When an O vacancy with added F near the interface of HfO2 on Si(001) (0.3 Å into the amorphous HfO2 from interface 1, the upper (001) face of Si against HfO2) is calculated with r2SCAN meta-GGA (remark: one site in one model; the defect moves or rebonds away from this site; a nearby site is lower; not checked against measurements), the passivation energy E_pass vs. molecular F2 (EF = Ev + Eg/2 of Si, exothermic if negative) is -4.67 eV and the energy of passivation by HF with elimination of 1/2 H2 (EF midway between the Si VBM and CBM, negative if exothermic) is -1.85 eV.
We ran HSE06-D3//r2SCAN+rVV10 on acetylacetone (enol) adsorbed on hydroxylated bixbyite Y2O3(111), with 3.1 bridging OH per nm² (coverage 0.52 per nm², reacted: split into C5H7O2 (on Y) and H (on O), 1 O-H bond opened) (remark: not checked against measurements; other products may be lower) and found that its reaction energy for chemisorption from the gas, with reaction at the surface (negative = exothermic) is -2.63 eV.
When C on O's site in HfO2 (space group Pca21) (charge +1, spin 1/2, on the O site with 4 Hf at a mean 2.18 Å, about C1 symmetry, nucleus: Hf with 7 O at 2.04 to 2.25 Å, 4.52 Å from the atom with the most spin) is calculated with r2SCAN on HSE06 geometries (remark: the electron may be partly the host's own; the isotropic part lacks core polarization), the A_iso(¹⁷⁷Hf) is 13.4 MHz and the ¹⁷⁷Hf anisotropic hyperfine parameter b (A∥ = a + 2b) is 1.02 MHz.
We ran r2SCAN+rVV10 on the reaction N-H* + SiH3(NiPr2) → N-SiH2(NiPr2)* + H2 (SiH3(NiPr2) = (diisopropylamino)silane) on amorphous Si3N4 with 4.3 NH2 and 4.3 NH per nm² (1.16 nm² cell) (remark: not checked against measurements; its edge-sharing tetrahedra may be unusually reactive; one patch of a glass that a learned potential made; the slab has a lower form) and found that its ΔE, separated reactants → adsorbed products is -0.86 eV, its net reaction energy with reactants and products at infinite separation is -0.84 eV, its ΔEr for non-interacting reactants going to non-interacting products, with the surface annealed is -1.09 eV and its byproduct desorption energy, E_des is 0.02 eV.
We ran PBE0-D3(BJ)//ωB97X-D3(BJ) on the gas-phase dissociative ionization e⁻ + GeFI3 → GeI3⁺ + F + 2 e⁻ (remark: not checked against measurements) and found that its thermodynamic threshold energy at 0 K is 12.22 eV.
We ran r2SCAN+rVV10 on a free-standing (11-20)-cut membrane of corundum-structured Al2O3 (R-3c) comprising 5 cationic layers (indexed on a 4.8 × 4.8 × 13.0 Å cell, bare) (remark: not checked against measurements) and found that its surface stress f along the 5.12 Å cell axis (f > 0 for tension) is 0.50 N/m, its transverse surface stress (90° to the 5.12 Å cell axis, tensile > 0) is 3.39 N/m and its magnitude of the shear component of the surface stress along the 5.12 Å axis is 1.28 N/m.
When the gas-phase electron-impact dissociative ionization e + SiFBrI → SiBrI⁺ + F + 2e is calculated with r2SCAN-D4//ωB97X-D3(BJ) (remark: not checked against measurements), the thermodynamic threshold energy at 0 K is 13.60 eV.
We ran rev-vdW-DF2 on CH2CH2OH* on PhEt-covered Ru(0001) (1.3 PhEt nm⁻²) (1.59 nm² cell, PhEt: ethylbenzene) and found that its q_Bader(ads) is -0.30 e, its Δφ on adsorption is -0.20 eV and its top harmonic vibrational frequency of the adsorbed species is 3442 cm⁻¹.
When a single Ta_Al defect 4.7 Å beneath the Al-terminated (001) surface of θ-CuAl2 is calculated with RPBE on rescaled rev-vdW-DF2 geometries (remark: the same calculation in rev-vdW-DF2 missed its lab check on pure metals), the substitution energy of Ta for Al relative to bulk Ta and bulk Al is 0.44 eV.
We ran r2SCAN meta-GGA on an O atom (bonded to 1 In, 1 Ga and 1 Zn; 2.58 Å from the defect) at an O vacancy (charge 0; the missing O was bonded to 2 Ga and 1 Zn; nearest metals Ga at 1.3 Å, Ga at 1.3 Å, Zn at 3.0 Å, Zn at 3.0 Å and Zn at 3.5 Å) in amorphous indium gallium zinc oxide with an atomic ratio of In:Ga:Zn = 1:3:6 (remark: such values missed their lab check; a learned potential made the glass; includes a lasting rearrangement of the glass) and found that its oxygen-17 quadrupolar coupling C_Q is 4.47 MHz and its electric-field-gradient (EFG) asymmetry η is 0.21.
When Al(CH2CHCH2)(C2H5)2(a) → Al(CH2CHCH2)(C2H5)(a) + C2H5(a), IrAl(110), Al/Ir termination is calculated with harmonic transition-state theory on r2SCAN+rVV10//rev-vdW-DF2 (remark: the same calculation in rev-vdW-DF2 missed its lab check on barriers), the log10 k_fwd (s⁻¹) at 200 °C is 11.3, the log10 k_fwd (s⁻¹) at 300 °C is 11.6, the log10 k_fwd (s⁻¹) at 400 °C is 11.8, the common logarithm of the rate constant of the back reaction in s⁻¹ per site, at 300 °C and unit coverages is 8.0 and the log10 of the reactive sticking coefficient at 300 °C is 0.0.
We ran LAK on r2SCAN geometries on an O atom (bonded to 4 In; 2.90 Å from the defect) at interstitial H (charge -1; as a hydroxyl; nearest metals In at 2.6 Å, Zn at 2.6 Å, In at 2.7 Å, In at 2.8 Å and Zn at 2.9 Å) in amorphous indium gallium zinc oxide with an atomic ratio of In:Ga:Zn = 10:1:1 (remark: such values missed their lab check; a learned potential made the glass; it may ionize in a larger cell; metals trap two of the electrons, and in HSE06 such forms are almost never as stable as charge +1) and found that its oxygen-17 quadrupolar coupling C_Q is 3.53 MHz.
We ran r2SCAN+rVV10 on the reaction O-H* + Hf(NMe2)4 → O-Hf(NMe2)3* + HNMe2 (Hf(NMe2)4 = tetrakis(dimethylamido)hafnium) at a full inhibitor layer of ethanol (bound by EtOH + OH* → C2H5O* + H2O; 3.4 per nm²) on a-MoO3 with 4.1 OH/nm² (Mo native oxide model) (1.46 nm² cell) (remark: not checked against measurements; a structure isn't fully relaxed; may be too low, as electrons probably enter the slab's coarsely sampled conduction band; one patch of a glass that a learned potential made) and found that its ΔE, separated reactants → adsorbed products is -2.79 eV.
We ran rev-vdW-DF2 on SiF3CH3* on Si-terminated t-WSi2(112) (remark: this method missed its lab check on binding energies) and found that its Gibbs free energy change on adsorption (harmonic) at 200 °C and 10 Pa is 0.84 eV, its Gibbs free energy change on adsorption (harmonic) at 300 °C and 10 Pa is 1.06 eV and its Gibbs free energy change on adsorption (harmonic) at 400 °C and 10 Pa is 1.28 eV.
We ran ωB97M-V//ωB97X-D3(BJ) on the gas-phase dissociative ionization e⁻ + Ir(thd)(CO) → Ir(CO)⁺ + thd + 2 e⁻ (thd: 2,2,6,6-tetramethyl-3,5-heptanedionato) (remark: not checked against measurements) and found that its thermodynamic threshold energy at 0 K is 12.04 eV.
We ran ωB97M-V/C-PCM//B3LYP-D4 on the aqueous cleavage of the Si-O bond of Si(OH)3-OPO(OH)2 (a cluster model of phosphosilicate glass) by F⁻ (3 further explicit waters, etchant at 1 mol/L, associative path) (remark: this method missed its lab check) and found that its Gibbs energy change ΔG for forming the prereaction complex from the separated reactants at 25 °C is -41.3 kJ mol⁻¹, its ΔG at 25 °C from the separated reactants to the first transition state (Si–F bond formation with hydrogen transfer) is -12.2 kJ mol⁻¹, its free energy ΔG of the reaction intermediate referenced to infinitely separated reactants (adduct, 25 °C) is -45.7 kJ mol⁻¹, its free energy of the second transition state (Si–O bond breaking) relative to the isolated reactants at 25 °C is -34.5 kJ mol⁻¹ and its relative Gibbs energy of the post-reaction complex (25 °C, separated reactants as zero) is -54.0 kJ mol⁻¹.
When the reaction Hf(NMe2)4 → C8H23HfN4* + H* (by C-H scission; Hf(NMe2)4 = tetrakis(dimethylamido)hafnium) at a full inhibitor layer of CF3COOH (bound by CF3COOH → C2O2F3* + ½ H2; 6.1 per nm²) on clean (111) surface of copper (1.48 nm² cell, gas at 10 Pa) is calculated with transition-state theory on optB88-vdW//r2SCAN+rVV10 (remark: not checked against measurements; a higher saddle may lie on the way; a surface atom is drawn up, over an unknown barrier; an unconfirmed saddle; the inhibitors move aside, over an unknown barrier; with estimated vibrations), the log10 γ (γ = reaction probability per collision) at 250 °C is -26.7.
When the gas-phase dissociation tBuOH⁺ → (CH3)2COH⁺ + CH3 (parent molecule: tert-butanol) is calculated with ωB97M-V//ωB97X-D3(BJ) (remark: not checked against measurements), the fragmentation energy at 0 K is 0.06 eV.
We ran rev-vdW-DF2//r2SCAN+rVV10 on the etch step (*Si)(*SiH)2Si(OH) + H2O(g) → (*SiH)2Si(OH)2 + *SiH (H2O breaking the Si-Si back bond) on Si(110), with one H on each top Si atom (1.25 nm² cell) (remark: r2SCAN+rVV10 missed its lab check on barriers) and found that its reaction barrier measured from the adsorbed initial state is 1.44 eV, its ΔE‡ measured from the separated reactants is 1.06 eV and its Ea,rev is 1.51 eV.
When the reaction HF(g) → HF(surface, split or whole) on GaN(0001), with OH on three in four of the top Ga atoms and H2O on the rest, after adsorbing 5.7 HF per nm² (1.05 nm² cell) is calculated with HSE06//r2SCAN+rVV10 (remark: not checked against measurements; a rebuilt layer, which a real surface needn't reach; the polar slab has an unscreened field; the starting surface has a lower form), the average ΔE of reaction over the coverage range from zero to the present coverage is -0.84 eV and the mean differential reaction energy over the coverage step from 3.8 per nm² to this coverage is -0.73 eV.
We ran r2SCAN meta-GGA on an O atom (neighbours Ga at 1.85 Å (which has 4 O), Ga at 1.90 Å (4 O), In at 2.08 Å (5 O); 2.53 Å from the defect) at an O vacancy holding one H (charge +1; as H on metal; the missing O was bonded to 1 In and 2 Ga; nearest metals Ga at 1.5 Å, Ga at 2.0 Å, In at 2.5 Å, In at 3.2 Å and Ga at 3.6 Å) in amorphous phase of InGaZnO4 (3 K/ps quench) (remark: not checked against measurements; a learned potential made the glass; includes a lasting rearrangement of the glass; without the cell's charged background, about 0.2 eV higher per unit of positive charge; with the core hole its sign may differ) and found that its O 1s BE shift (initial state only) vs. mean O BE of the defect-free film is 0.76 eV and its initial-state oxygen 1s core-electron binding energy minus that of the same atom without the defect is 1.09 eV.
When Sr-doped tetragonal (P42/nmc) ZrO2 with Sr on 9.38% of cation sites and compensating vacancies on 4.69% of O sites (stress-free, one quasi-random Zr29Sr3O61 cell) is calculated with GGA-PBEsol (remark: not checked against measurements; the tetragonal cell is distorted, and is tetragonal only on average; the cell is held, and may deform if free; nearer to cubic than to tetragonal), the orientationally averaged ε∞ is 5.33.
When In-substituted wurtzite ZnO (cation-site fraction 4.17%) with compensating cation vacancies (cation-site fraction 2.08%) (stress-free, one quasi-random Zn45In2O48 cell, lowest unconstrained path found for polarization reversal in 48 formula units) is calculated with r2SCAN meta-GGA (remark: not checked against measurements), the ferroelectric switching energy barrier is 48.4 meV per formula unit.
We ran DD-RSH-CAM on an Ag-on-Ti substitution (Ag_Ti) in rutile (TiO2) (remark: less sure for a partly filled d or f shell) and found that its (-/2-) CTL above the VBM is 1.46 eV, its (-/2-) CTL below the CBM is 2.62 eV, its (2-/3-) CTL above the VBM is 2.15 eV and its (2-/3-) CTL below the CBM is 1.92 eV.